Simulation summary

crystal  symmetry  method  remark  result
PbAl3Zn6Sr3Ge2  Fmm2, #42  PET-OMat-S (machine-learned potential)  -  minimum optical phonon frequency ω_min at the Γ point (imaginary modes negative) 54.80 cm⁻¹
Li2SnBr6  P-31m  vdW-DF  -  minimum optical phonon frequency ω_min at the Γ point (imaginary modes negative) 53.35 cm⁻¹
Pt2TeSe6  P-31m, #162  optB88-vdW  doubtful: it relaxed to a cell whose proportions differ from the given one's by over 8%  minimum optical phonon frequency ω_min at the Γ point (imaginary modes negative) 31.96 cm⁻¹
Al3Pd2Hf3  P-62m, #189  PET-MAD-S 1.6 (machine-learned potential)  -  minimum optical phonon frequency ω_min at the Γ point (imaginary modes negative) 82.93 cm⁻¹
AlZnRh4Sc2  R-3m, #166  PBEsol  -  minimum optical phonon frequency ω_min at the Γ point (imaginary modes negative) 114.4 cm⁻¹
BiHf  P213, #198  PBEsol  -  minimum optical phonon frequency ω_min at the Γ point (imaginary modes negative) 69.30 cm⁻¹
ordered CuSr0.5Ca0.5MgSiN3  C2, #5  MACE-MPA-0+D3(BJ) (machine-learned potential)  -  minimum optical phonon frequency ω_min at the Γ point (imaginary modes negative) 92.56 cm⁻¹
Ca2MgPt4Ge3  P-4m2  PBEsol  -  minimum optical phonon frequency ω_min at the Γ point (imaginary modes negative) 43.06 cm⁻¹
Ga2Li2O3Te  C2, #5  PBEsol  -  minimum optical phonon frequency ω_min at the Γ point (imaginary modes negative) 34.36 cm⁻¹; ε_∞ (isotropic average) 4.361; orientationally averaged refractive index in the long-wavelength limit 2.088
Hf5P4  I4/m, #87  PET-OMAD-S (machine-learned potential)  -  minimum optical phonon frequency ω_min at the Γ point (imaginary modes negative) 67.37 cm⁻¹
Ca3LaNP2  Immm  MACE-MPA-0+D3(BJ) (machine-learned potential)  -  minimum optical phonon frequency ω_min at the Γ point (imaginary modes negative) 30.70 cm⁻¹
Sn2Sc2O7  Fd-3m, #227  rigid-ion Morse (force field)  -  minimum optical phonon frequency ω_min at the Γ point (imaginary modes negative) -134.0 cm⁻¹
Fe3Cu2  P-3m1  EAM (force field)  -  minimum optical phonon frequency ω_min at the Γ point (imaginary modes negative) 119.9 cm⁻¹
C23H11F5Se2S2  P-1, #2  r²SCAN+D3(BJ)  -  minimum optical phonon frequency ω_min at the Γ point (imaginary modes negative) 35.30 cm⁻¹
ordered Mg0.25Cd0.5Zn0.25Te  Pmm2, #25  PBEsol  -  minimum optical phonon frequency ω_min at the Γ point (imaginary modes negative) 35.72 cm⁻¹
Ga4GeO4  Cmc21, #36  SevenNet-l3i5 (machine-learned potential)  -  minimum optical phonon frequency ω_min at the Γ point (imaginary modes negative) 52.67 cm⁻¹